According to r2SCAN+rVV10, C19H14N4OS (space group P-1) has an electrons per atom (filled shells, N 2p) of 3.3, a band centre from the valence band top (filled shells, N 2p) of -4.34 eV, an electrons per atom (filled shells, S 3p) of 3.8 and a band centre from the valence band top (filled shells, S 3p) of -2.61 eV.
At the r2SCAN+rVV10 level, Cs2SiTeSeS (space group C2/m) shows an electrons per atom (filled shells, Cs 5p) of 6.0, a band centre from the valence band top (filled shells, Cs 5p) of -8.20 eV, an electrons per atom (filled shells, Si 3p) of 2.3, an electrons per atom (filled shells, Te 5s) of 1.8, a band centre from the valence band top (filled shells, Te 5s) of -9.81 eV and an electrons per atom (filled shells, Te 5p) of 4.8.
According to r2SCAN, Sc5ZrCu4 (space group P4/mmm) has an electrons per atom (filled shells, Sc 3d) of 1.9, a band centre from the Fermi level (filled shells, Sc 3d) of -1.70 eV, an electrons per atom (filled shells, Zr 4d) of 3.3, a band centre from the Fermi level (filled shells, Zr 4d) of -1.00 eV, an electrons per atom (filled shells, Cu 3d) of 9.7 and a band centre from the Fermi level (filled shells, Cu 3d) of -3.36 eV.
At the r2SCAN level, Ti5Zn2Ga (space group I4/mmm) shows an electrons per atom (filled shells, Ga 4p) of 2.8 and a band centre from the Fermi level (filled shells, Ga 4p) of -2.60 eV.
According to r2SCAN, CeAl2 (space group Fd-3m) has an electrons per atom (filled shells, Ce 5d) of 2.4, a band centre from the Fermi level (filled shells, Ce 5d) of -2.07 eV, an electrons per atom (filled shells, Ce 4f) of 1.1, a band centre from the Fermi level (filled shells, Ce 4f) of -0.43 eV, an electrons per atom (filled shells, Al 3p) of 2.0 and a band centre from the Fermi level (filled shells, Al 3p) of -2.87 eV.
According to r2SCAN, ZnGeN2 (space group I-42d) has an electrons per atom (filled shells, N 2p) of 4.5 and a band centre from the valence band top (filled shells, N 2p) of -3.23 eV.
According to r2SCAN, Th3As2N2 (space group C2/m) has an electrons per atom (filled shells, Th 6d) of 2.0, a band centre from the valence band top (filled shells, Th 6d) of -2.84 eV, an electrons per atom (filled shells, Th 5f) of 0.6, a band centre from the valence band top (filled shells, Th 5f) of -1.81 eV, an electrons per atom (filled shells, As 4s) of 1.5 and a band centre from the valence band top (filled shells, As 4s) of -9.63 eV.
According to r2SCAN, Th(SeO3)2 (space group Pna2_1) has an electrons per atom (filled shells, Th 6d) of 1.4, a band centre from the valence band top (filled shells, Th 6d) of -3.67 eV, an electrons per atom (filled shells, Th 5f) of 0.6, a band centre from the valence band top (filled shells, Th 5f) of -2.29 eV, an electrons per atom (filled shells, Se 4p) of 2.1 and a band centre from the valence band top (filled shells, Se 4p) of -4.68 eV.
According to r2SCAN, Co2CuGa3 (space group P4/mmm) has an electrons per atom (filled shells, Ga 4p) of 2.4 and a band centre from the Fermi level (filled shells, Ga 4p) of -4.65 eV.
At the r2SCAN+rVV10 level, C11H16N2O3 (space group P-1) shows an electrons per atom (filled shells, C 2p) of 2.7, a band centre from the valence band top (filled shells, C 2p) of -5.67 eV, an electrons per atom (filled shells, H 1s) of 0.7, a band centre from the valence band top (filled shells, H 1s) of -5.77 eV, an electrons per atom (filled shells, O 2p) of 4.5 and a band centre from the valence band top (filled shells, O 2p) of -4.06 eV.
At the r2SCAN+rVV10 level, C8H24Cl2CuN4O8 (space group P-1) shows an electrons per atom (filled shells, N 2p) of 3.6, a band centre from the valence band top (filled shells, N 2p) of -5.80 eV, an electrons per atom (filled shells, H 1s) of 0.6, a band centre from the valence band top (filled shells, H 1s) of -5.93 eV, an electrons per atom (filled shells, Cu 3d) of 9.4 and a band centre from the valence band top (filled shells, Cu 3d) of -2.32 eV.
According to r2SCAN, V6MnAl (space group Amm2) has an electrons per atom (filled shells, V 3d) of 4.0, a band centre from the Fermi level (filled shells, V 3d) of -1.41 eV, an electrons per atom (filled shells, Mn 3d) of 5.8, a band centre from the Fermi level (filled shells, Mn 3d) of -1.95 eV, an electrons per atom (filled shells, Al 3p) of 2.7 and a band centre from the Fermi level (filled shells, Al 3p) of -2.77 eV.
At the r2SCAN level, Ta2GaC (space group R3m) shows an electrons per atom (filled shells, C 2p) of 3.2 and a band centre from the Fermi level (filled shells, C 2p) of -5.38 eV.
At the r2SCAN level, TiNiPtAl (space group F-43m) shows an electrons per atom (filled shells, Ti 3d) of 2.9, a band centre from the Fermi level (filled shells, Ti 3d) of -2.86 eV, an electrons per atom (filled shells, Ni 3d) of 8.9, a band centre from the Fermi level (filled shells, Ni 3d) of -2.01 eV, an electrons per atom (filled shells, Pt 5d) of 8.9 and a band centre from the Fermi level (filled shells, Pt 5d) of -4.72 eV.
At the r2SCAN level, ZrTi2Al3 (space group Cmmm) shows an electrons per atom (filled shells, Zr 4d) of 3.4, a band centre from the Fermi level (filled shells, Zr 4d) of -1.77 eV, an electrons per atom (filled shells, Ti 3d) of 2.9, a band centre from the Fermi level (filled shells, Ti 3d) of -1.49 eV, an electrons per atom (filled shells, Al 3p) of 2.3 and a band centre from the Fermi level (filled shells, Al 3p) of -2.88 eV.
At the r2SCAN+rVV10 level, UO2(H2AsO4)2·H2O (space group C2/c) shows an electrons per atom (filled shells, As 4s) of 0.6, a band centre from the valence band top (filled shells, As 4s) of -8.90 eV, an electrons per atom (filled shells, As 4p) of 1.2, a band centre from the valence band top (filled shells, As 4p) of -4.81 eV, an electrons per atom (filled shells, O 2p) of 4.8 and a band centre from the valence band top (filled shells, O 2p) of -2.48 eV.
At the r2SCAN+U level, Ni4GeVO8 (space group I-4m2) shows an electrons per atom (filled shells, Ni 3d) of 8.2, a band centre from the valence band top (filled shells, Ni 3d) of -3.92 eV, an electrons per atom (filled shells, Ge 4s) of 0.6, a band centre from the valence band top (filled shells, Ge 4s) of -9.35 eV, an electrons per atom (filled shells, Ge 4p) of 1.0 and a band centre from the valence band top (filled shells, Ge 4p) of -6.32 eV.
According to r2SCAN, Ag3GeBr2F6 (space group C2/m) has an electrons per atom (filled shells, Br 4p) of 5.3, a band centre from the Fermi level (filled shells, Br 4p) of -2.51 eV, an electrons per atom (filled shells, F 2p) of 5.6 and a band centre from the Fermi level (filled shells, F 2p) of -3.89 eV.
At the r2SCAN+rVV10 level, Tl4Ru2OCl10 (space group I4/mmm) shows an electrons per atom (filled shells, O 2p) of 4.6, a band centre from the valence band top (filled shells, O 2p) of -5.71 eV, an electrons per atom (filled shells, Cl 3p) of 5.3 and a band centre from the valence band top (filled shells, Cl 3p) of -3.09 eV.
At the r2SCAN+U level, LiYMo3O8 (space group P3m1) shows an electrons per atom (filled shells, Y 4d) of 1.0, a band centre from the valence band top (filled shells, Y 4d) of -4.42 eV, an electrons per atom (filled shells, Mo 4d) of 3.7, a band centre from the valence band top (filled shells, Mo 4d) of -3.85 eV, an electrons per atom (filled shells, O 2p) of 5.0 and a band centre from the valence band top (filled shells, O 2p) of -3.89 eV.
At the r2SCAN+rVV10 level, CsHfCl14 (space group P1) shows an electrons per atom (filled shells, Cs 5p) of 6.0, a band centre from the valence band top (filled shells, Cs 5p) of -6.21 eV, an electrons per atom (filled shells, Hf 5d) of 2.4, an electrons per atom (filled shells, Cl 3p) of 5.1 and a band centre from the valence band top (filled shells, Cl 3p) of -2.04 eV.
At the r2SCAN level, Ti2InC (space group R3m) shows an electrons per atom (filled shells, Ti 3d) of 2.8, a band centre from the Fermi level (filled shells, Ti 3d) of -2.24 eV, an electrons per atom (filled shells, In 5s) of 1.2, a band centre from the Fermi level (filled shells, In 5s) of -5.47 eV, an electrons per atom (filled shells, In 5p) of 2.3 and a band centre from the Fermi level (filled shells, In 5p) of -2.91 eV.
At the r2SCAN+rVV10 level, ScPSe3S (space group P-1) shows an electrons per atom (filled shells, Sc 3d) of 1.6, a band centre from the valence band top (filled shells, Sc 3d) of -2.05 eV, an electrons per atom (filled shells, P 3p) of 2.9, an electrons per atom (filled shells, Se 4p) of 4.5, a band centre from the valence band top (filled shells, Se 4p) of -2.27 eV and an electrons per atom (filled shells, S 3p) of 4.5.
At the r2SCAN level, VPt6Au (space group P4/mmm) shows an electrons per atom (filled shells, V 3d) of 3.7, a band centre from the Fermi level (filled shells, V 3d) of -2.46 eV, an electrons per atom (filled shells, Pt 5d) of 8.9, a band centre from the Fermi level (filled shells, Pt 5d) of -3.52 eV, an electrons per atom (filled shells, Au 5d) of 9.7 and a band centre from the Fermi level (filled shells, Au 5d) of -4.36 eV.